An O atom (bonded to 2 Ga; to 3 Ga without the defect; 2.95 Å from the defect) at an O vacancy (charge 0; the missing O was bonded to 1 In and 2 Ga; nearest metals Ga at 1.4 Å, In at 1.7 Å, Ga at 2.6 Å, Ga at 3.5 Å and Ga at 3.5 Å) in amorphous In-Ga-O with In:Ga = 1:5 was studied in r2SCAN (remark: not checked against measurements; a learned potential made the glass; includes a lasting rearrangement of the glass; with the core hole its sign may differ), where its initial-state contribution to the O 1s binding energy shift from the average over O atoms in the defect-free film equals -0.67 eV and its initial-state oxygen 1s core-electron binding energy minus that of the same atom without the defect equals -1.06 eV. Within r2SCAN, an O atom (bonded to 3 Ga; 2.58 Å from the defect) at an O vacancy holding two H (charge 0; as two H on metals; the missing O was bonded to 2 Ga; nearest metals Ga at 1.7 Å, Ga at 1.9 Å, Ga at 2.6 Å, In at 3.4 Å and In at 3.5 Å) in amorphous In-Ga-O with In:Ga = 1:2 (remark: not checked against measurements; a learned potential made the glass; includes a lasting rearrangement of the glass; with the core hole its sign may differ) is found to have an initial-state contribution to the O 1s binding energy shift from the average over O atoms in the defect-free film of -0.53 eV and an initial-state oxygen 1s core-electron binding energy minus that of the same atom without the defect of -0.68 eV. Within r2SCAN, an O atom (bonded to 1 In, 1 Ga and 2 Zn; 2.87 Å from the defect) at an O vacancy (charge 0; the missing O was bonded to 2 In and 2 Zn; nearest metals Zn at 1.6 Å, In at 1.9 Å, In at 2.4 Å, Zn at 2.6 Å and Ga at 3.3 Å) in amorphous In-Ga-Zn oxide (In:Ga:Zn = 1:1:2) (remark: not checked against measurements; a learned potential made the glass; with the core hole its sign may differ) is found to have an initial-state contribution to the O 1s binding energy shift from the average over O atoms in the defect-free film of 0.18 eV and an initial-state oxygen 1s core-electron binding energy minus that of the same atom without the defect of -0.05 eV. Within r2SCAN, an O atom (neighbours Ga at 1.93 Å (which has 4 O), Zn at 1.97 Å (4 O), Ga at 2.00 Å (4 O), In at 2.21 Å (5 O); 2.47 Å from the defect) at an O vacancy (charge +2; the missing O was bonded to 2 In, 1 Ga and 1 Zn; nearest metals Ga at 2.0 Å, In at 2.1 Å, Zn at 2.2 Å, In at 2.2 Å and In at 3.4 Å) in amorphous InGaZnO_x (In/Ga/Zn molar ratio 3/2/1) (remark: not checked against measurements; a learned potential made the glass; without the cell's charged background, about 0.2 eV higher per unit of positive charge; with the core hole its sign may differ) is found to have an initial-state contribution to the O 1s binding energy shift from the average over O atoms in the defect-free film of 1.27 eV and an initial-state oxygen 1s core-electron binding energy minus that of the same atom without the defect of 0.85 eV. Within r2SCAN, an O atom (bonded to 2 In and 2 Zn; 3.38 Å from the defect) at an O vacancy (charge +2; the missing O was bonded to 3 In and 1 Zn; nearest metals In at 2.0 Å, Zn at 2.3 Å, In at 2.4 Å, In at 2.7 Å and In at 3.5 Å) in amorphous In-Zn-O with In:Zn = 1:3 (remark: not checked against measurements; a learned potential made the glass; includes a lasting rearrangement of the glass; without the cell's charged background, about 0.2 eV higher per unit of positive charge; with the core hole its sign may differ) is found to have an initial-state contribution to the O 1s binding energy shift from the average over O atoms in the defect-free film of 0.04 eV and an initial-state oxygen 1s core-electron binding energy minus that of the same atom without the defect of -0.01 eV. Within r2SCAN, an O atom (bonded to 3 In and 1 Zn; to 3 In without the defect; 3.83 Å from the defect) at interstitial H (charge -1; as a hydroxyl; nearest metals In at 2.6 Å, In at 3.0 Å, In at 3.0 Å, In at 3.3 Å and In at 3.3 Å) in amorphous In-Zn-O with In:Zn = 5:1 (remark: not checked against measurements; a learned potential made the glass; the structure isn't a minimum in HSE06; it may ionize in a larger cell; metals trap two of the electrons, and in HSE06 such forms are almost never as stable as charge +1; includes a lasting rearrangement of the glass; without the cell's charged background, about 0.2 eV higher per unit of positive charge; with the core hole its sign may differ) is found to have an initial-state contribution to the O 1s binding energy shift from the average over O atoms in the defect-free film of 0.62 eV and an initial-state oxygen 1s core-electron binding energy minus that of the same atom without the defect of 0.83 eV. An O atom (bonded to 1 Ga and 2 Zn; 2.10 Å from the defect) at interstitial H (charge -1; as a hydroxyl; nearest metals Zn at 2.3 Å, Ga at 2.5 Å, Ga at 3.1 Å, Zn at 3.4 Å and Ga at 3.4 Å) in amorphous Ga-Zn-O with Ga:Zn = 2:1 was studied in r2SCAN (remark: not checked against measurements; a learned potential made the glass; metals trap two of the electrons; without the cell's charged background, about 0.2 eV higher per unit of positive charge; with the core hole its sign may differ), where its initial-state contribution to the O 1s binding energy shift from the average over O atoms in the defect-free film equals -0.69 eV and its initial-state oxygen 1s core-electron binding energy minus that of the same atom without the defect equals -0.45 eV. An O atom (bonded to 1 In and 3 Zn; 2.87 Å from the defect) at interstitial H (charge -1; as a hydroxyl; nearest metals Zn at 2.5 Å, Zn at 2.6 Å, Zn at 2.6 Å, In at 2.7 Å and In at 2.8 Å) in amorphous In-Zn-O with In:Zn = 2:1 was studied in r2SCAN (remark: not checked against measurements; a learned potential made the glass; it may ionize in a larger cell; metals trap two of the electrons, and in HSE06 such forms are almost never as stable as charge +1; without the cell's charged background, about 0.2 eV higher per unit of positive charge; with the core hole its sign may differ), where its initial-state contribution to the O 1s binding energy shift from the average over O atoms in the defect-free film equals 0.17 eV and its initial-state oxygen 1s core-electron binding energy minus that of the same atom without the defect equals -0.13 eV. Within r2SCAN, an O atom (bonded to 3 In; 3.61 Å from the defect) at interstitial H (charge +1; as a hydroxyl; nearest metals In at 2.6 Å, Ga at 2.7 Å, In at 2.7 Å, In at 2.9 Å and In at 3.0 Å) in amorphous In-Ga-Zn oxide (In:Ga:Zn = 3:1:1) (remark: not checked against measurements; a learned potential made the glass; without the cell's charged background, about 0.2 eV higher per unit of positive charge; with the core hole its sign may differ) is found to have an initial-state contribution to the O 1s binding energy shift from the average over O atoms in the defect-free film of 0.32 eV and an initial-state oxygen 1s core-electron binding energy minus that of the same atom without the defect of 0.10 eV. An O atom (of a hydroxyl; neighbours In at 2.23 Å (which has 6 O), In at 2.26 Å (6 O), In at 2.48 Å (6 O); H at 0.977 Å; 0.98 Å from the defect) at interstitial H (charge -1; as a hydroxyl; nearest metals In at 2.4 Å, In at 2.7 Å, In at 2.8 Å, Ga at 2.9 Å and In at 3.4 Å) in amorphous InGaZnO_x (In/Ga/Zn molar ratio 10/1/1) was studied in r2SCAN (remark: not checked against measurements; a learned potential made the glass; the structure isn't a minimum in HSE06; it may ionize in a larger cell; metals trap two of the electrons, and in HSE06 such forms are almost never as stable as charge +1; includes a lasting rearrangement of the glass; without the cell's charged background, about 0.2 eV higher per unit of positive charge; with the core hole its sign may differ), where its initial-state contribution to the O 1s binding energy shift from the average over O atoms in the defect-free film equals 0.90 eV and its initial-state oxygen 1s core-electron binding energy minus that of the same atom without the defect equals 1.22 eV. An O atom (bonded to 4 Zn; 3.21 Å from the defect) at an O vacancy (charge 0; the missing O was bonded to 1 In and 3 Zn; nearest metals Zn at 1.7 Å, In at 1.8 Å, Zn at 2.1 Å, Zn at 2.2 Å and Zn at 3.2 Å) in amorphous In-Zn-O with In:Zn = 1:5 was studied in r2SCAN (remark: not checked against measurements; a learned potential made the glass; includes a lasting rearrangement of the glass; with the core hole its sign may differ), where its initial-state contribution to the O 1s binding energy shift from the average over O atoms in the defect-free film equals 0.14 eV and its initial-state oxygen 1s core-electron binding energy minus that of the same atom without the defect equals 0.10 eV. Within r2SCAN, an O atom (of a hydroxyl; neighbours Ga at 2.02 Å (which has 3 O), Zn at 2.03 Å (5 O), Ga at 2.12 Å (5 O); H at 0.997 Å; 1.0 Å from the defect) at interstitial H (charge -1; as a hydroxyl; nearest metals Ga at 2.5 Å, Zn at 2.5 Å, Zn at 2.6 Å, Ga at 2.7 Å and In at 2.9 Å) in amorphous InGaZnO_x (In/Ga/Zn molar ratio 1/3/2) (remark: not checked against measurements; a learned potential made the glass; metals trap two of the electrons, and in HSE06 such forms are almost never as stable as charge +1; includes a lasting rearrangement of the glass; without the cell's charged background, about 0.2 eV higher per unit of positive charge; with the core hole its sign may differ) is found to have an initial-state contribution to the O 1s binding energy shift from the average over O atoms in the defect-free film of 0.09 eV and an initial-state oxygen 1s core-electron binding energy minus that of the same atom without the defect of 0.07 eV. Within r2SCAN, an O atom (bonded to 3 Ga; 2.65 Å from the defect) at interstitial H (charge -1; as a hydroxyl; nearest metals Ga at 2.4 Å, In at 2.7 Å, In at 2.8 Å, Ga at 3.0 Å and Ga at 3.1 Å) in amorphous In-Ga oxide (In:Ga = 1:1) (remark: not checked against measurements; a learned potential made the glass; it may ionize in a larger cell; metals trap two of the electrons, and in HSE06 such forms are almost never as stable as charge +1; without the cell's charged background, about 0.2 eV higher per unit of positive charge; with the core hole its sign may differ) is found to have an initial-state contribution to the O 1s binding energy shift from the average over O atoms in the defect-free film of 0.12 eV and an initial-state oxygen 1s core-electron binding energy minus that of the same atom without the defect of 0.00 eV. Within r2SCAN, an O atom (bonded to 1 In and 3 Zn; 4.00 Å from the defect) at interstitial H (charge +1; as a hydroxyl; nearest metals Zn at 2.3 Å, Zn at 2.4 Å, Zn at 2.5 Å, In at 2.6 Å and Zn at 2.7 Å) in amorphous In-Zn-O with In:Zn = 1:2 (remark: not checked against measurements; a learned potential made the glass; includes a lasting rearrangement of the glass; without the cell's charged background, about 0.2 eV higher per unit of positive charge; with the core hole its sign may differ) is found to have an initial-state contribution to the O 1s binding energy shift from the average over O atoms in the defect-free film of 0.52 eV and an initial-state oxygen 1s core-electron binding energy minus that of the same atom without the defect of -0.13 eV. Within r2SCAN, an O atom (bonded to 3 In and 1 Zn; 3.16 Å from the defect) at interstitial H (charge -1; as H on metal; nearest metals Ga at 1.6 Å, In at 2.0 Å, Zn at 3.0 Å, Ga at 3.1 Å and In at 3.5 Å) in amorphous InGaZnO_x (In/Ga/Zn molar ratio 2/3/1) (remark: not checked against measurements; a learned potential made the glass; usually not the lowest form at this charge; includes a lasting rearrangement of the glass; without the cell's charged background, about 0.2 eV higher per unit of positive charge; with the core hole its sign may differ) is found to have an initial-state contribution to the O 1s binding energy shift from the average over O atoms in the defect-free film of -0.22 eV and an initial-state oxygen 1s core-electron binding energy minus that of the same atom without the defect of 0.13 eV. An O atom (bonded to 1 In, 1 Ga and 1 Zn; 2.70 Å from the defect) at interstitial H (charge -1; as H on metal; nearest metals Zn at 1.8 Å, In at 1.9 Å, Ga at 2.9 Å, Zn at 2.9 Å and In at 3.1 Å) in amorphous In-Ga-Zn oxide (In:Ga:Zn = 1:4:1) was studied in r2SCAN (remark: not checked against measurements; a learned potential made the glass; usually not the lowest form at this charge; without the cell's charged background, about 0.2 eV higher per unit of positive charge; with the core hole its sign may differ), where its initial-state contribution to the O 1s binding energy shift from the average over O atoms in the defect-free film equals -0.28 eV and its initial-state oxygen 1s core-electron binding energy minus that of the same atom without the defect equals -0.26 eV.